## wurtzite GaN (P63mc), Be on Ga's site next to Zn on Ga's site, net spin 1 μB at charge +1 and 0 μB at charge 0
HISS results
remark: one charge is never the lowest (negative U); such values missed their lab check
Franck–Condon relaxation energy in charge state +1 after a vertical transition from charge state 0: 1.23 eV
Huang-Rhys parameter for charge state +1, from the relaxed geometry of charge state 0: 22
energy of the effective phonon mode at charge +1, 1D configuration coordinate for the +1/0 transition: 53 meV
Franck–Condon relaxation energy in charge state 0 after a vertical transition from charge state +1: 1.23 eV
Huang-Rhys parameter for charge state 0, from the relaxed geometry of charge state +1: 25
energy of the effective phonon mode at charge 0, 1D configuration coordinate for the +1/0 transition: 47 meV

## HfO2 (Pca21), Ta on Hf's site next to Zr on Hf's site, charge -1, spin 1, about C1 symmetry, nucleus: O with 2 Hf at 2.08 to 2.09 Å and 1 Ta at 2.12 Å, 2.12 Å from the atom with the most spin
r2SCAN on HSE06 geometries results
remark: the electron may be partly the host's own; in a test radical the isotropic part was over 25% off the all-electron value
isotropic ¹⁷O HFCC: 0.04 MHz
anisotropic ¹⁷O hyperfine coupling constant b (A∥ = a + 2b): 0.95 MHz

## a 2-atom Ti cluster on Rh(111), lowest form found, unreacted with the surface
r2SCAN+rVV10 results
remark: this method missed its lab check; rests on an intact structure that is metastable against reacting with the surface; the slab's magnetism may be an artefact
cluster binding energy per atom vs. separated adatoms on the surface (positive = bound): -0.14 eV
reaction energy for cluster(N) → cluster(N−1) + isolated adatom, all adsorbed: -0.28 eV
formation energy per atom with respect to bulk metal: -1.18 eV
per-atom atomization energy of the supported cluster, to free atoms and the bare surface: 6.06 eV

## bare MgO(100) surface, C atom (bonded to O and 2 C) of intact adsorbed hexafluoroacetylacetone (enol), coverage 0.71 × 10¹⁴ cm⁻²
r2SCAN ΔSCF on r2SCAN+rVV10 geometries results
remark: its lab check passed, but had no case like this; at best metastable, as a reacted form is lower; a bond of the surface opens; less sure, as electrons probably drifted into a level that the hole pulls down
binding energy E$_{b}$ of the carbon 1s level with respect to the vacuum level of the surface without adsorbates (calibrated to one measured line): 291.30 eV

## diffusion of tantalum along the Σ3 (112)[1$\bar{1}$0] symmetrical tilt grain boundary in body-centered cubic molybdenum
GGA-PBEsol results
remark: the same calculation in r2SCAN missed its lab check
Ta–V pair migration energy along [1$\bar{1}$0] (Mo sites): 1.39 eV
Ta–V pair migration energy along [11$\bar{1}$] (Mo sites): 1.25 eV

## a-In–Ga–Zn–O with cation ratio In:Ga:Zn = 3:1:1, O atom (neighbours Ga at 1.86 Å (which has 4 O), Zn at 2.06 Å (5 O), In at 2.34 Å (6 O), In at 2.48 Å (5 O)), melt-quench model no. 6, without defects, 1 eV smearing, energy calibration from the experimental ZnO peak position
LAK with a full core hole on r2SCAN geometries results
remark: not checked against measurements; a learned potential made the glass
σ$_{peak}$ (O K-edge absorption, 1st of 4 peaks): 1.25 Mb
O K-edge XANES peak height (absolute cross section, 2nd of 4 peaks): 0.75 Mb
maximum cross-section of the 3rd of 4 peaks in the O K-edge absorption spectrum: 0.49 Mb
maximum cross-section of the 4th of 4 peaks in the O K-edge absorption spectrum: 0.40 Mb

## an Al vacancy near the interface of Al2O3 on Al0.25Ga0.75N(0001), 4.1 Å into the Al0.25Ga0.75N from interface 2, the N face, (000-1), of Al0.25Ga0.75N against Al2O3, at a site bonded to 4 N
HISS results
remark: one site in one model; a broken-symmetry spin state; the same calculation in HSE06 missed its lab check
disproportionation energy U_eff for 2 D^q → D^(q+1) + D^(q−1), q = 0: 0.46 eV

## reaction of Cu(iPr-amd) with O in the gas phase to form Cu(CH$_{3}$CH(CH$_{3}$)NC(CH$_{3}$)NC(CH$_{3}$)CH$_{3}$) + OH, iPr-amd: N,N'-diisopropylacetamidinate
ωB97M-V//ωB97X-D3(BJ) results
remark: this method missed its lab check on activation energies; the saddle lies below the separated products
activation enthalpy at 298 K relative to the separated reactants on the triplet surface: -160.8 kJ mol⁻¹